DFT results

GdNi2Ga3 (space group P6/mmm) | r²SCAN | CIE 1976 lightness: 73 | CIELAB a*: 5 | CIELAB b*: 1 | colour coordinate C* (CIELAB): 5
Sr3MoO6 (space group P21/c) | HSE06 | calculated band gap E_g: 3.70 eV
K3V2Cl9 (space group P63/mmc) | r2SCAN+U+rVV10 | calculated smallest valence-to-conduction band separation at the same k-point: 1.16 eV
SmPdSn (space group Pnma) | r²SCAN | worst-axis ρ_0λ: 26.4 ×10⁻¹⁶ Ω m²
TiNb5Sn2 (space group P-4m2) | r²SCAN | Nb–Nb nearest-neighbor distance: 2.59 Å | d_NN(Ti–Nb): 2.67 Å | d_NN(Ti–Sn): 2.94 Å
HfVFe (space group Imma) | r²SCAN | bulk modulus B: 134 GPa
ScPd6Sn2 (space group C2/m) | r²SCAN | intensity reflection coefficient at 450 nm: 50 % | intensity reflection coefficient at 550 nm: 51 % | intensity reflection coefficient at 633 nm: 56 % | intensity reflection coefficient at 650 nm: 57 %
BaCaAg4In2 (space group R-3m) | r²SCAN | intensity reflection coefficient at 450 nm: 51 % | intensity reflection coefficient at 550 nm: 60 % | intensity reflection coefficient at 633 nm: 70 % | intensity reflection coefficient at 650 nm: 70 %
La3CuO6 (space group P2/m) | r²SCAN | average volume per atom: 14.9 Å³ per atom
RhPt12Ga3 (space group P4/mmm) | r²SCAN | per-atom electron population of the occupied Ga(4p) states: 2.1 | barycentre of the filled part of the Ga 4p band referenced to the Fermi energy: -5.08 eV
AuIn6Ge2 (space group P-62m) | r²SCAN | DOS at the Fermi level: 0.38 per eV per atom
inverse perovskite Nd3SnN | r2SCAN+rVV10 | elastic shear modulus: 55.7 GPa | modulus of elasticity: 138 GPa | ν: 0.24 | mass density: 7.59 g/cm3 | bulk modulus −V(∂P/∂V): 87.6 GPa | Ranganathan–Ostoja-Starzewski anisotropy index: 0.12